* Fe3Sn (space group Fm-3m), neutral Sn vacancy, 32-atom cell, Sn-rich: r²SCAN (remark: doubtful: it includes the strain energy of another functional's geometry) E_f -1.44 eV
* ordered W0.25Mo0.75Te2 (space group #187), neutral antisite W on the Mo sublattice (site 1 of 2), 36-atom cell, μ_i = μ_i(pure element): rev-vdW-DF2 E_f 0.60 eV
* rock-salt LaSb, neutral interstitial Sb, 32-atom supercell, La-rich conditions: r²SCAN+rVV10 (remark: doubtful: it includes the strain energy of another functional's geometry) E_f 6.02 eV
* berndtite (SnS2) (space group #164), neutral interstitial S, (0001) biaxial strain ε = +1%, 27-atom cell, Sn-rich limit: SevenNet-0+D3(BJ) (machine-learned potential) E_f 1.64 eV
* TiTaNbN3 (space group #25), neutral Ta vacancy, 24-atom cell, μ_i = μ_i(pure element): LDA (remark: doubtful: it includes the strain energy of another functional's geometry) E_f 3.41 eV
* In2ScGaO6 (space group R3), neutral Ga interstitial, 40-atom cell, from the pure elements: r²SCAN (remark: doubtful: it includes the strain energy of another functional's geometry) E_f 5.00 eV
* Ru3Cu3Al2 (space group #166), neutral antisite Ru on the Al sublattice, 32-atom cell, μ_i = μ_i(pure element): PET-MAD-S 1.6 (machine-learned potential) E_f 1.34 eV
* ordered LiZnP0.5As0.5 (space group #160), neutral Li vacancy (10-fold site), in-plane biaxial strain of +1.2%, (0001) orientation (pseudocubic {111}), 24-atom simulation cell, elemental phases as reference: PET-OMat-S (machine-learned potential) E_f 1.61 eV
* cubic PtBi2, neutral Bi vacancy, 24-atom supercell, Bi-rich conditions: PBEsol E_f 2.20 eV
* GeSi3 (space group Amm2), neutral Ge-on-Si antisite (next to 4 Si), under +0.75% of biaxial strain in the (11-20) plane, 32-atom cell, Si-rich: SCAN (remark: doubtful: it includes the strain energy of another functional's geometry) E_f -0.13 eV
* PtSTe (space group #164), neutral antisite S on the Te sublattice, 24-atom cell, μ_i = μ_i(pure element): LDA (remark: doubtful: it includes the strain energy of another functional's geometry) E_f -0.11 eV
* ordered Si0.125Ge0.875 (space group #8), neutral Ge vacancy (site 5 of 7), 32-atom supercell, Ge-rich conditions: PBE E_f 2.16 eV
* Pt (space group #225), neutral vacancy, 27-atom cell, μ_i = μ_i(pure element): GFN1-xTB (tight binding) E_f -0.33 eV [observed: Pt (Fm-3m): vacancy formation energy 1.4 eV (quenched-in resistivity)]
* ScGa2Al3N6 (space group #12), neutral antisite Sc on the Ga sublattice, 36-atom cell, μ_i = μ_i(pure element): r²SCAN+SOC (remark: doubtful: it includes the strain energy of another functional's geometry) E_f -3.86 eV
* LaSc2S4I (space group #123), neutral Sc vacancy, 32-atom cell, μ_i = μ_i(pure element): PBE (remark: doubtful: it includes the strain energy of another functional's geometry) E_f 7.20 eV
* lonsdaleite Ge, neutral interstitial Ge, 48-atom cell, μ_i = μ_i(pure element): vdW-DF-cx (remark: doubtful: it includes the strain energy of another functional's geometry) E_f 3.33 eV
* ordered Sn0.25Ge0.375Si0.375 (space group #6), neutral antisite Ge on the Si sublattice (next to 1 Ge and 3 Sn), 32-atom cell, μ_i = μ_i(pure element): LAK (remark: doubtful: it includes the strain energy of another functional's geometry) E_f -0.03 eV
* Ge4SSe3, neutral Se vacancy (site 2 of 3) in a sheet, 32-atom cell, from the pure elements: PBEsol (remark: doubtful) E_f 2.05 eV
* Fe6PtNi (space group #123), neutral Fe vacancy (next to 10 Fe and 4 Pt), 32-atom cell, μ_i = μ_i(pure element): PBE E_f 1.66 eV
* orthorhombic PdS2, neutral S vacancy, 24-atom supercell, Pd-rich conditions: LDA (remark: doubtful: it includes the strain energy of another functional's geometry) E_f 1.94 eV
* zinc-blende InSb (space group #216), neutral In vacancy, 32-atom supercell, In-rich conditions: SevenNet-l3i5+D3(BJ) (machine-learned potential) E_f 0.91 eV
* Pb2ZrTiO6 (space group P4mm), neutral O vacancy (next to 1 Ti), 30-atom cell, from the pure elements: PBE E_f 4.66 eV
* BiSbSe3, neutral Bi vacancy in a sheet, 35-atom cell, from the pure elements: PBEsol E_f 2.97 eV
* ScAlN2 (space group Pmmm), neutral Al vacancy, under +1.6% of biaxial strain in the (100) plane ({110} on the underlying cubic axes), 64-atom cell, from the pure elements: PBEsol E_f 5.49 eV
* ordered W0.5Mo0.5S2 (space group #160), neutral S vacancy (site 3 of 4), 24-atom cell, μ_i = μ_i(pure element): rev-vdW-DF2 (remark: doubtful: it includes the strain energy of another functional's geometry) E_f 3.51 eV
* NaCuSe (space group #129), neutral Se vacancy, 24-atom cell, μ_i = μ_i(pure element): rSCAN (remark: doubtful: it includes the strain energy of another functional's geometry) E_f 2.78 eV
* NaSrIn3P4 (space group #215), neutral interstitial In, 36-atom cell, μ_i = μ_i(pure element): PBE E_f 0.92 eV
* In3AsSb2 (space group #164), neutral H interstitial, 24-atom cell, μ_i = μ_i(pure element): r²SCAN+rVV10 (remark: doubtful: it includes the strain energy of another functional's geometry) E_f 0.74 eV
* β-Ge3N4 (space group #176), neutral interstitial N, 28-atom supercell, Ge-rich conditions: SevenNet-0 (machine-learned potential) E_f 3.93 eV
* L12 MnNi3 (space group Pm-3m), neutral C interstitial, 32-atom cell, Ni-rich: PBEsol (remark: doubtful: it includes the strain energy of another functional's geometry) E_f -0.32 eV
* ZnTe (space group F-43m), neutral H interstitial, 32-atom cell, Te-rich: PBEsol E_f 2.05 eV
* SnSe2, neutral Sn vacancy in a sheet, 36-atom supercell, Sn-rich conditions: PBE+D3(BJ) (remark: doubtful: it includes the strain energy of another functional's geometry) E_f 4.82 eV